DFT results

[DFT (r2SCAN)] skutterudite nickel triphosphide: free-carrier plasma frequency = 2.7 eV, Fermi-surface rms of the electron group velocity = 0.29 ×10⁶ m/s, ω_log = 35 meV, λ-weighted rms phonon frequency √⟨ω²⟩ = 39 meV, Eliashberg function moment 2∫ω α²F(ω) dω = 880 meV², phonon energy at 50% of the integrated e-ph coupling strength λ = 39 meV
[PBEsol + SOC] L11 PtCu [R-3m]: free-carrier plasma frequency = 6.4 eV, Fermi-surface rms of the electron group velocity = 0.71 ×10⁶ m/s, ω_log = 16 meV, λ-weighted rms phonon frequency √⟨ω²⟩ = 17 meV, Eliashberg function moment 2∫ω α²F(ω) dω = 45 meV², phonon energy at 50% of the integrated e-ph coupling strength λ = 17 meV
[DFT (r2SCAN)] ZrZn [Pm-3m]: free-carrier plasma frequency = 1.9 eV, Fermi-surface rms of the electron group velocity = 0.42 ×10⁶ m/s, DOS at EF summed over both spin channels = 0.14 per eV per atom, electron–phonon coupling constant λ = 0.08, transport electron-phonon coupling constant = 0.09, phonon energy ħω where cumulative λtr(ω) reaches λtr/2 = 13 meV
[DFT (r2SCAN)] Ag7 Pt1 [Fm-3m]: free-carrier plasma frequency = 6.4 eV, Fermi-surface rms of the electron group velocity = 1.14 ×10⁶ m/s, DOS at EF summed over both spin channels = 0.20 per eV per atom, electron–phonon coupling constant λ = 0.10, transport electron-phonon coupling constant = 0.09, phonon energy ħω where cumulative λtr(ω) reaches λtr/2 = 13 meV
[DFT (r2SCAN)] As3 In4 S1 [I-42m]: free-carrier plasma frequency = 3.4 eV, Fermi-surface rms of the electron group velocity = 0.71 ×10⁶ m/s, DOS at EF summed over both spin channels = 0.25 per eV per atom, electron–phonon coupling constant λ = 0.43, transport electron-phonon coupling constant = 0.44, phonon energy ħω where cumulative λtr(ω) reaches λtr/2 = 7.3 meV
[DFT (r2SCAN)] La1 Pd2 Si2 [I4/mmm]: plasma frequency along the a axis = 4.6 eV, c-axis plasma frequency = 6.3 eV
[PBEsol + SOC] Co3SnGe2 [P6/mmm]: free-carrier plasma frequency = 5.0 eV, Fermi-surface rms of the electron group velocity = 0.62 ×10⁶ m/s, ω_log = 17 meV, λ-weighted rms phonon frequency √⟨ω²⟩ = 20 meV, Eliashberg function moment 2∫ω α²F(ω) dω = 100 meV², phonon energy at 50% of the integrated e-ph coupling strength λ = 17 meV
[PBEsol + SOC] CrSi2-type HfSn2: free-carrier plasma frequency = 4.5 eV, Fermi-surface rms of the electron group velocity = 0.64 ×10⁶ m/s, ω_log = 12 meV, λ-weighted rms phonon frequency √⟨ω²⟩ = 14 meV, Eliashberg function moment 2∫ω α²F(ω) dω = 63 meV², phonon energy at 50% of the integrated e-ph coupling strength λ = 12 meV
[DFT (r2SCAN)] C16 Zr2Ni [I4/mcm]: plasma frequency along the a axis = 3.3 eV, c-axis plasma frequency = 2.6 eV
[DFT (r2SCAN)] Al1 Si3 Sr2 [Imm2]: free-carrier plasma frequency = 3.9 eV, Fermi-surface rms of the electron group velocity = 0.63 ×10⁶ m/s, ω_log = 18 meV, λ-weighted rms phonon frequency √⟨ω²⟩ = 24 meV, Eliashberg function moment 2∫ω α²F(ω) dω = 280 meV², phonon energy at 50% of the integrated e-ph coupling strength λ = 19 meV
[DFT (r2SCAN)] Sc2Mg2Ag [I4/mmm]: free-carrier plasma frequency = 4.1 eV, Fermi-surface rms of the electron group velocity = 0.47 ×10⁶ m/s, DOS at EF summed over both spin channels = 0.64 per eV per atom, electron–phonon coupling constant λ = 0.39, transport electron-phonon coupling constant = 0.45, phonon energy ħω where cumulative λtr(ω) reaches λtr/2 = 5.8 meV
[PBEsol + SOC] Ga1 Mg2 Rh4 Sn1 [P4/mmm]: free-carrier plasma frequency = 4.4 eV, Fermi-surface rms of the electron group velocity = 0.71 ×10⁶ m/s, ω_log = 18 meV, λ-weighted rms phonon frequency √⟨ω²⟩ = 22 meV, Eliashberg function moment 2∫ω α²F(ω) dω = 29 meV², phonon energy at 50% of the integrated e-ph coupling strength λ = 18 meV